Simulation summary

GaIn₃O₆ (space group #148) | HSE06 | calculated least direct gap 3.08 eV | calculated band gap with spin-orbit coupling 3.00 eV
LaSnSbO6 (space group P312) | HSE06 | volume 14.2 Å³ per atom
Pt₃Fe₁₃ (100) (space group #38) | r2SCAN | surface energy 2.39 J/m²
Zr₃N₂ (10-10) (space group #167) | r2SCAN | work function 3.29 eV
InSc₂O (space group #63) | r2SCAN | free path beyond which half of the heat is carried at 300 K by the Boltzmann equation in r2SCAN 26.0 nm | share of the heat-carrying phonons' scattering that is by four-phonon collisions at 300 K by the Boltzmann equation in r2SCAN 10.8 %
CdAgO₂ (space group #2) | HSE06 | volume 14.5 Å³ per atom
Al₂Mg₂S₅ (space group #164) | r2SCAN+rVV10 | lattice thermal conductivity along a at 300 K by the Boltzmann equation in r2SCAN 15.38 W/(m K) | lattice thermal conductivity along b at 300 K by the Boltzmann equation in r2SCAN 15.38 W/(m K) | lattice thermal conductivity along c at 300 K by the Boltzmann equation in r2SCAN 1.46 W/(m K) | free path beyond which half of the heat is carried at 300 K by the Boltzmann equation in r2SCAN 28.6 nm | mean lattice thermal conductivity with one isotope of each element at 300 K by the Boltzmann equation in r2SCAN 10.88 W/(m K) | share of the heat-carrying phonons' scattering that is by four-phonon collisions at 300 K by the Boltzmann equation in r2SCAN 6.3 %
Ga₂Ca₂S₅ (space group #61) | r2SCAN | free path beyond which half of the heat is carried at 300 K by the Boltzmann equation in r2SCAN 5.4 nm | share of the heat-carrying phonons' scattering that is by four-phonon collisions at 300 K by the Boltzmann equation in r2SCAN 22.5 %
Sc3InO2 (space group Pmmn), (001) surface | r2SCAN | work function 4.01 eV
Lu₂Na₂B₂TeO₁₀ (space group #14) | an optimally tuned hybrid (PBE-based) | tuned share of exact exchange at short range 27.6 % | spread of the Wannier function that it's tuned on 1.10 Å²
GaLaSe₂ (space group #6), temperature: 600, bands: hse06, doping: 19 | Boltzmann transport with scattering in proportion to the density of states (r2SCAN's bands fitted to HSE06's, with spin-orbit coupling) | Seebeck coefficient with 10¹⁹ electrons per cm³ at 600 K, with scattering in proportion to the density of states -298 μV/K | Seebeck coefficient with 10¹⁹ holes per cm³ at 600 K, with scattering in proportion to the density of states 219 μV/K
Cd₃SrO₄ (space group #44) | r2SCAN | lattice thermal conductivity along a at 300 K by the Boltzmann equation in r2SCAN 3.86 W/(m K) | lattice thermal conductivity along b at 300 K by the Boltzmann equation in r2SCAN 8.39 W/(m K) | lattice thermal conductivity along c at 300 K by the Boltzmann equation in r2SCAN 3.43 W/(m K) | free path beyond which half of the heat is carried at 300 K by the Boltzmann equation in r2SCAN 33.5 nm | mean lattice thermal conductivity with one isotope of each element at 300 K by the Boltzmann equation in r2SCAN 5.26 W/(m K) | share of the heat-carrying phonons' scattering that is by four-phonon collisions at 300 K by the Boltzmann equation in r2SCAN 13.5 %